Calculated properties

r2SCAN meta-GGA run on Ca1 In5 Mg2 (I4/mmm) finished: modulus of the magnesium nuclear quadrupole coupling e²Qq/h = 0.273 MHz, Mg NQR frequency ν_NQR (highest line) = 0.082 MHz
r2SCAN meta-GGA run on Al3 Ca3 Pd1 Si2 (P-62m) finished: modulus of the palladium nuclear quadrupole coupling e²Qq/h = 9.03 MHz, Pd NQR frequency ν_NQR (highest line) = 2.71 MHz, electric field gradient Vzz at Al = -1.68 ×10²¹ V/m², (Vxx − Vyy)/Vzz at the Al site = 0.32, modulus of the aluminum nuclear quadrupole coupling e²Qq/h = 5.96 MHz, Al NQR frequency ν_NQR (highest line) = 1.75 MHz
r2SCAN+U run on Ba2FeSbO6 (Fm-3m) finished: modulus of the oxygen nuclear quadrupole coupling e²Qq/h = 6.74 MHz, O NQR frequency ν_NQR (highest line) = 2.02 MHz
r2SCAN meta-GGA run on Cu2 Pd8 Zr1 (C2/m) finished: modulus of the copper nuclear quadrupole coupling e²Qq/h = 3.74 MHz, Cu NQR frequency ν_NQR (highest line) = 1.96 MHz
r2SCAN+rVV10 run on Cs1 I8 Rb2 Th1 (P2/m) finished: modulus of the rubidium nuclear quadrupole coupling e²Qq/h = 8.35 MHz, Rb NQR frequency ν_NQR (highest line) = 4.37 MHz, electric field gradient Vzz at Th = -8.91 ×10²¹ V/m², (Vxx − Vyy)/Vzz at the Th site = 0.69, modulus of the thorium nuclear quadrupole coupling e²Qq/h = 670 MHz, Th NQR frequency ν_NQR (highest line) = 186 MHz
r2SCAN meta-GGA run on N6 Sc3 Ti1 Zr2 (C2/m) finished: modulus of the titanium nuclear quadrupole coupling e²Qq/h = 5.78 MHz, Ti NQR frequency ν_NQR (highest line) = 1.21 MHz
r2SCAN meta-GGA run on Na2MnScS4 (P2/m) finished: modulus of the scandium nuclear quadrupole coupling e²Qq/h = 7.37 MHz, Sc NQR frequency ν_NQR (highest line) = 1.58 MHz
r2SCAN+rVV10 run on As1 Ba1 Bi1 Ca2 (P4mm) finished: modulus of the calcium nuclear quadrupole coupling e²Qq/h = 4.85 MHz, Ca NQR frequency ν_NQR (highest line) = 1.03 MHz, electric field gradient Vzz at Bi = 3.00 ×10²¹ V/m², (Vxx − Vyy)/Vzz at the Bi site = 0.00, modulus of the bismuth nuclear quadrupole coupling e²Qq/h = 30.6 MHz, Bi NQR frequency ν_NQR (highest line) = 5.10 MHz
r2SCAN+U run on CsMnGa2(PO4)3·2H2O (C2/c) finished: modulus of the manganese nuclear quadrupole coupling e²Qq/h = 32.3 MHz, Mn NQR frequency ν_NQR (highest line) = 9.57 MHz, electric field gradient Vzz at Ga = -1.79 ×10²¹ V/m², (Vxx − Vyy)/Vzz at the Ga site = 0.53, modulus of the gallium nuclear quadrupole coupling e²Qq/h = 7.41 MHz, Ga NQR frequency ν_NQR (highest line) = 3.87 MHz
r2SCAN meta-GGA run on Ca1 Cu3 Ge1 (Cmcm) finished: modulus of the germanium nuclear quadrupole coupling e²Qq/h = 23.5 MHz, Ge NQR frequency ν_NQR (highest line) = 3.90 MHz
r2SCAN+rVV10 run on Br1 Cl1 H1 Li1 (Cm) finished: modulus of the hydrogen nuclear quadrupole coupling e²Qq/h = 0.131 MHz, H NQR frequency ν_NQR (highest line) = 0.098 MHz, electric field gradient Vzz at Br = 4.48 ×10²¹ V/m², (Vxx − Vyy)/Vzz at the Br site = 0.67, modulus of the bromine nuclear quadrupole coupling e²Qq/h = 33.5 MHz, Br NQR frequency ν_NQR (highest line) = 17.9 MHz
r2SCAN meta-GGA run on Na1 S1 Sb1 Se1 (R3m) finished: modulus of the sulfur nuclear quadrupole coupling e²Qq/h = 1.47 MHz, S NQR frequency ν_NQR (highest line) = 0.733 MHz
r2SCAN meta-GGA run on B2 Hf1 V1 (Amm2) finished: modulus of the vanadium nuclear quadrupole coupling e²Qq/h = 1.61 MHz, V NQR frequency ν_NQR (highest line) = 0.330 MHz
r2SCAN meta-GGA run on Al1 Ir5 Zr2 (Pbam) finished: modulus of the aluminum nuclear quadrupole coupling e²Qq/h = 6.29 MHz, Al NQR frequency ν_NQR (highest line) = 1.77 MHz
r2SCAN+rVV10 run on ordered Ba0.5Sr0.5AgBi (P-3m1) finished: modulus of the bismuth nuclear quadrupole coupling e²Qq/h = 332 MHz, Bi NQR frequency ν_NQR (highest line) = 55.4 MHz
r2SCAN meta-GGA run on Ag5 I1 O6 (R-3c) finished: modulus of the oxygen nuclear quadrupole coupling e²Qq/h = 8.28 MHz, O NQR frequency ν_NQR (highest line) = 2.40 MHz
r2SCAN meta-GGA run on Mg1 Sn1 Ta1 (P4/nmm) finished: modulus of the tantalum nuclear quadrupole coupling e²Qq/h = 1099 MHz, Ta NQR frequency ν_NQR (highest line) = 235 MHz, electric field gradient Vzz at Sn = -5.40 ×10²¹ V/m², (Vxx − Vyy)/Vzz at the Sn site = 0.00
r2SCAN meta-GGA run on ordered Mg0.5Zn0.5Ag (I-4m2) finished: modulus of the zinc nuclear quadrupole coupling e²Qq/h = 0.985 MHz, Zn NQR frequency ν_NQR (highest line) = 0.296 MHz
r2SCAN meta-GGA run on Ga1 Hf4 Sb1 (P4/mcc) finished: modulus of the gallium nuclear quadrupole coupling e²Qq/h = 30.4 MHz, Ga NQR frequency ν_NQR (highest line) = 15.2 MHz, electric field gradient Vzz at Sb = 24.9 ×10²¹ V/m², (Vxx − Vyy)/Vzz at the Sb site = 0.00, modulus of the antimony nuclear quadrupole coupling e²Qq/h = 327 MHz, Sb NQR frequency ν_NQR (highest line) = 98.1 MHz
r2SCAN meta-GGA run on Ba1 Eu2 O5 Zn1 (Pnma) finished: modulus of the zinc nuclear quadrupole coupling e²Qq/h = 12.1 MHz, Zn NQR frequency ν_NQR (highest line) = 3.62 MHz
r2SCAN+rVV10 run on PtC4O2N2H10Cl2 (P-1) finished: modulus of the oxygen nuclear quadrupole coupling e²Qq/h = 13.4 MHz, O NQR frequency ν_NQR (highest line) = 3.71 MHz, electric field gradient Vzz at Cl = 19.9 ×10²¹ V/m², (Vxx − Vyy)/Vzz at the Cl site = 0.28, modulus of the chlorine nuclear quadrupole coupling e²Qq/h = 39.3 MHz, Cl NQR frequency ν_NQR (highest line) = 19.9 MHz
r2SCAN meta-GGA run on Mg1 Sn1 Zr2 (I4/mmm) finished: modulus of the zirconium nuclear quadrupole coupling e²Qq/h = 19.7 MHz, Zr NQR frequency ν_NQR (highest line) = 5.91 MHz, electric field gradient Vzz at Sn = -6.53 ×10²¹ V/m², (Vxx − Vyy)/Vzz at the Sn site = 0.00
r2SCAN meta-GGA run on Zr2Ir9Zn (P4/mmm) finished: modulus of the zinc nuclear quadrupole coupling e²Qq/h = 2.60 MHz, Zn NQR frequency ν_NQR (highest line) = 0.781 MHz
r2SCAN+rVV10 run on Co1 Cu1 Mn1 Te3 (P2_1/m) finished: modulus of the cobalt nuclear quadrupole coupling e²Qq/h = 38.0 MHz, Co NQR frequency ν_NQR (highest line) = 7.93 MHz, electric field gradient Vzz at Mn = -1.63 ×10²¹ V/m², (Vxx − Vyy)/Vzz at the Mn site = 0.16, modulus of the manganese nuclear quadrupole coupling e²Qq/h = 13.0 MHz, Mn NQR frequency ν_NQR (highest line) = 3.88 MHz
r2SCAN meta-GGA run on ZrCoGe2 (P4/nmm) finished: modulus of the cobalt nuclear quadrupole coupling e²Qq/h = 7.16 MHz, Co NQR frequency ν_NQR (highest line) = 1.53 MHz
r2SCAN+U run on Cr1 H2 Li1 O10 P2 V1 (P1) finished: modulus of the chromium nuclear quadrupole coupling e²Qq/h = 2.10 MHz, Cr NQR frequency ν_NQR (highest line) = 1.18 MHz, electric field gradient Vzz at V = 7.18 ×10²¹ V/m², (Vxx − Vyy)/Vzz at the V site = 0.56, modulus of the vanadium nuclear quadrupole coupling e²Qq/h = 9.03 MHz, V NQR frequency ν_NQR (highest line) = 1.87 MHz
r2SCAN meta-GGA run on Ag1 C1 N1 S1 (C2/c) finished: modulus of the nitrogen nuclear quadrupole coupling e²Qq/h = 1.67 MHz, N NQR frequency ν_NQR (highest line) = 1.41 MHz, electric field gradient Vzz at S = 20.1 ×10²¹ V/m², (Vxx − Vyy)/Vzz at the S site = 0.45, modulus of the sulfur nuclear quadrupole coupling e²Qq/h = 33.8 MHz, S NQR frequency ν_NQR (highest line) = 17.5 MHz
r2SCAN meta-GGA run on La2 Ni1 Pd1 Si4 (Amm2) finished: modulus of the palladium nuclear quadrupole coupling e²Qq/h = 33.8 MHz, Pd NQR frequency ν_NQR (highest line) = 9.30 MHz
r2SCAN meta-GGA run on As1 Cr1 Ti1 (P-62m) finished: modulus of the chromium nuclear quadrupole coupling e²Qq/h = 6.40 MHz, Cr NQR frequency ν_NQR (highest line) = 3.21 MHz
r2SCAN+rVV10 run on NbI5Br (Cm) finished: modulus of the bromine nuclear quadrupole coupling e²Qq/h = 169 MHz, Br NQR frequency ν_NQR (highest line) = 85.3 MHz
r2SCAN meta-GGA run on La2CoIr3Ge4 (P-4m2) finished: modulus of the cobalt nuclear quadrupole coupling e²Qq/h = 20.1 MHz, Co NQR frequency ν_NQR (highest line) = 4.30 MHz
r2SCAN meta-GGA run on Al1 F3 H2 Rb2 (Cmmm) finished: modulus of the aluminum nuclear quadrupole coupling e²Qq/h = 14.9 MHz, Al NQR frequency ν_NQR (highest line) = 4.00 MHz, electric field gradient Vzz at H = 0.65 ×10²¹ V/m², (Vxx − Vyy)/Vzz at the H site = 0.04, modulus of the hydrogen nuclear quadrupole coupling e²Qq/h = 0.045 MHz, H NQR frequency ν_NQR (highest line) = 0.034 MHz